Simulation summary

Task: estimate the PBEsol result for B33 HfNi (space group Cmcm) (r2SCAN-relaxed structure, a < c < b).
Answer: specific Sharvin conductance, (111) plane 0.560 ×10¹⁵ S/m²

Task: estimate the ωB97X-D3(BJ) result for gaseous BH2(NH3) (name: amminedihydridoboron).
Answer: zero-point vibrational energy (ZPVE) 1.598 eV, lowest harmonic vibrational frequency 228 cm⁻¹ and maximum harmonic wavenumber ν̃_max 3600 cm⁻¹

Q: What does LAK on r2SCAN geometries give for an O atom (bonded to 2 In and 1 Zn; 2.58 Å from the defect) at an O vacancy holding one H (charge -1; as H on metal; the missing O was bonded to 1 In, 1 Ga and 1 Zn; nearest metals Ga at 1.7 Å, Zn at 1.9 Å, Zn at 2.9 Å, In at 3.2 Å and In at 3.6 Å) in amorphous InGaZnO4 of low density (5.24 g/cm³) (remark: such values missed their lab check; a learned potential made the glass; it may ionize in a larger cell; metals trap two of the electrons, and in HSE06 such forms are almost never as stable as charge +1; the sign means little, as η is near 1)?
A: The ¹⁷O quadrupole coupling constant (C_Q) is -4.42 MHz.

Q: What does HSE06 on r2SCAN geometries give for an In atom (neighbours O at 2.14, 2.15, 2.22 and 2.30 Å; nearest metal Zn at 2.96 Å; 2.39 Å from the defect) with the most spin in its sphere at an O vacancy (charge +1; the missing O was bonded to 3 In and 1 Ga; nearest metals In at 2.4 Å, In at 2.4 Å, In at 2.6 Å, Ga at 2.9 Å and Zn at 3.1 Å) in amorphous multicomponent oxide with In, Ga and Zn cations in a mole ratio of 1:2:1 (remark: a learned potential made the glass; it may ionize in a larger cell; this form is never the stable one in HSE06)?
A: The local s spin magnetization inside the PAW sphere is 0.198 electrons, the p component of the local spin magnetization in the PAW sphere is 0.039 electrons and the d-orbital spin population in the atom's PAW sphere is 0.003 electrons.

Q: What does ωB97M-V//ωB97X-D3(BJ) give for gaseous CaBr (name: calcium monobromide)?
A: The change in cation energy upon geometry optimization from the neutral structure is -0.04 eV and the change in anion energy upon geometry optimization from the neutral structure is -0.08 eV.

Q: What does RPBE-D3//r2SCAN+rVV10 give for hexafluoroacetylacetone (enol) adsorbed on bare rutile SnO2(110) (intact molecule, surface coverage 0.78 nm^-2) (remark: not checked against measurements; depends on the slab's thickness; at best metastable, as a reacted form is lower in r2SCAN+rVV10)?
A: The ΔE_ads (negative means binding) is -1.21 eV.

Q: What does r2SCAN+rVV10 give for t-Hf0.5Zr0.5O2 (space group P42/nmc) co-doped with 3.12% Gd and 3.12% Sc on cation sites plus 1.56% compensating V_O per O site (σ = 0, single SQS configuration, Hf15Zr15GdScO63)?
A: The effective coordination number of gadolinium is 7.8, the average bond length of Gd is 2.344 Å, the effective coordination number of hafnium is 6.6, the average bond length of Hf is 2.140 Å, the effective coordination number of zirconium is 6.8 and the average bond length of Zr is 2.156 Å.

Q: What does PBE0-D3(BJ)//ωB97X-D3(BJ) give for the reaction RuI2(CO)2(g) + e⁻ → RuI(CO)2⁻(g) + I(g) (remark: not checked against measurements)?
A: The 0 K thermochemical threshold energy is -0.53 eV.

Q: What does ωB97M-V//ωB97X-D3(BJ) give for gaseous Ti(OH) (name: hydroxotitanium) (remark: a ground state's spin is unsure)?
A: The Ti(4s) character of the hole left by vertical ionisation is 79 %, the Ti(3d) character of the hole left by vertical ionisation is 12 %, the fraction of the vertically ionized orbital outside the occupied free-atom shells is 7 % and the root-mean-square radius of the orbital emptied on vertical ionisation is 1.9 Å.

Task: estimate the RPBE ΔSCF on r2SCAN+rVV10 geometries result for a surface O atom (bonded to Ir, and to Si of the adsorbate; 0.8 Å above the adsorbate-free surface's top heavy atom) beside intact adsorbed SiF2 on Ir(111) with one fcc-bound O atom per four top-layer Ir atoms (2×2 periodicity) (surface concentration Γ = 0.98 nm⁻²) (remark: its lab check passed, but had no case like this; a bond of the surface opens).
Answer: O 1s XPS peak position on a Fermi-referenced binding-energy scale calibrated with one measured line 529.00 eV

Task: estimate the HSE06//r2SCAN+rVV10 result for the reaction N(surface) + 3/2 F2(g) → 3 F(surface) + 1/2 N2(g) on rearranged form of amorphous Si3N4 with F and NH, after replacing 3.4 N per nm² by 3 F each (1.16 nm² surface cell) (remark: not checked against measurements; a rebuilt layer, which a real surface needn't reach; its edge-sharing tetrahedra may be unusually reactive; one patch of a glass that a learned potential made).
Answer: integral reaction energy at this coverage, averaged from zero coverage -11.11 eV

Q: What does r2SCAN give for a Ga atom (bonded to 4 O; to 5 O without the defect; 3.23 Å from the defect) at an O vacancy (charge +2; the missing O was bonded to 3 Ga and 1 Zn; nearest metals Ga at 1.9 Å, Zn at 2.4 Å, Ga at 2.4 Å, Ga at 2.5 Å and Ga at 3.2 Å) in amorphous Ga-Zn oxide (Ga:Zn = 5:1) (remark: not checked against measurements; a learned potential made the glass; without the cell's charged background, about 0.2 eV higher per unit of positive charge; with the core hole its sign may differ)?
A: The initial-state Ga 1s core-level binding energy shift relative to the Ga average in the defect-free film is 0.38 eV and the initial-state Ga 1s core-level binding energy shift relative to the same atom in the defect-free structure is 0.32 eV.